Simulation summary

PET-MAD-S 1.6 (machine-learned potential) gives GaAlAsSb (#160) an incompressibility of 57 GPa.
DFT (PBEsol) predicts that SrIrBN (#129) has an incompressibility of 149 GPa.
DFT (PBEsol) predicts that In4AlAs2Sb3 (#44) has an incompressibility of 49 GPa.
LDA+U predicts that 2H-BaNiO3 has an incompressibility of 110 GPa.
PET-OMat-S (machine-learned potential) gives La3NiCu3 (#12) an incompressibility of 55 GPa.
MACE-MPA-0 (machine-learned potential) gives Sr2Zn3O5 (#71) an incompressibility of 106 GPa.
MACE-MPA-0+D3(BJ) (machine-learned potential) predicts that CaMgP2Te6 (R3) has an incompressibility of 24 GPa.
PET-OMat-S+D3(BJ) (machine-learned potential) predicts that SrCaSCl2 (P2/m) has an incompressibility of 25 GPa.